First-principles data

Crystal	Space group	experimental value	Method	Result
cubic NiZrTe	F4̄3m, cubic	-	DFT-PBEsol	volumetric mass density 8.06 g/cc; DOS at the Fermi level 0.86 per eV per atom
orthorhombic TlGaAs₂	Pmc2₁, orthorhombic	-	r2SCAN+rVV10	volumetric mass density 6.75 g/cc; E_hull (compound itself excluded from the hull) 80 meV per atom; crystal binding energy relative to isolated atoms 3.02 eV/atom; DOS at the Fermi level 0.00 per eV per atom
hexagonal CsLaHg₂Cd₂	P6₃/mmc, hexagonal	-	DFT-r2SCAN	volumetric mass density 7.31 g/cc; E_hull (compound itself excluded from the hull) 29 meV per atom; crystal binding energy relative to isolated atoms 1.63 eV/atom; DOS at the Fermi level 0.74 per eV per atom
orthorhombic AgScOBr	Pmmn, orthorhombic	-	r2SCAN+rVV10	volumetric mass density 4.90 g/cc; E_hull (compound itself excluded from the hull) 209 meV per atom; crystal binding energy relative to isolated atoms 5.03 eV/atom; DOS at the Fermi level 0.07 per eV per atom
monoclinic RbICl₂ (rubidium dichloroiodate)	P2₁/c, monoclinic	-	r2SCAN+rVV10	volumetric mass density 3.47 g/cc; E_hull (compound itself excluded from the hull) 16 meV per atom; crystal binding energy relative to isolated atoms 2.54 eV/atom
cubic Au₂HfIn	Fm3̄m, cubic	-	DFT-r2SCAN	volumetric mass density 14.96 g/cc; E_hull (compound itself excluded from the hull) 64 meV per atom; DOS at the Fermi level 0.31 per eV per atom
tetragonal Sr₃AlHO₄	I4/mcm, tetragonal	-	DFT-r2SCAN	volumetric mass density 4.65 g/cc; E_hull (compound itself excluded from the hull) -24 meV per atom; crystal binding energy relative to isolated atoms 5.28 eV/atom
monoclinic K₂S₂O₅	P2₁/m, monoclinic	density = 2.34 g/cm³ (K0_1 type)	DFT-r2SCAN	volumetric mass density 2.34 g/cc; E_hull (compound itself excluded from the hull) 104 meV per atom; crystal binding energy relative to isolated atoms 4.12 eV/atom
tetragonal ZnSiP₂S₈	P4̄2m, tetragonal	-	optB86b-vdW	volumetric mass density 2.28 g/cc; E_hull (compound itself excluded from the hull) 54 meV per atom
sulvanite Cu3NbSe4	P-43m	-	DFT-r2SCAN	volumetric mass density 5.48 g/cc; E_hull (compound itself excluded from the hull) -112 meV per atom; crystal binding energy relative to isolated atoms 4.14 eV/atom
rhombohedral Y₂C (yttrium hypocarbide)	R3̄m, rhombohedral	-	DFT-PBEsol	volumetric mass density 4.71 g/cc; DOS at the Fermi level 0.63 per eV per atom
orthorhombic MoTc₃Al₂B₄	Cmcm, orthorhombic	-	DFT-r2SCAN	volumetric mass density 7.78 g/cc; E_hull (compound itself excluded from the hull) -19 meV per atom; crystal binding energy relative to isolated atoms 6.16 eV/atom; DOS at the Fermi level 0.30 per eV per atom
orthorhombic Ba₂PtP₂	Cmc2₁, orthorhombic	-	DFT-PBE	volumetric mass density 6.58 g/cc; E_hull (compound itself excluded from the hull) 58 meV per atom; crystal binding energy relative to isolated atoms 4.29 eV/atom
tetragonal NaBeF₃ (sodium trifluoroberyllate)	I4̄, tetragonal	-	r2SCAN+rVV10	volumetric mass density 1.89 g/cc; crystal binding energy relative to isolated atoms 4.83 eV/atom
rhombohedral Bi₂CdSnO₆	R3, rhombohedral	-	DFT-r2SCAN	volumetric mass density 8.49 g/cc; E_hull (compound itself excluded from the hull) 40 meV per atom; crystal binding energy relative to isolated atoms 4.03 eV/atom
orthorhombic Y₅InGe₂	Cmcm, orthorhombic	-	DFT-r2SCAN	volumetric mass density 5.50 g/cc; E_hull (compound itself excluded from the hull) 10 meV per atom; crystal binding energy relative to isolated atoms 4.64 eV/atom; DOS at the Fermi level 0.48 per eV per atom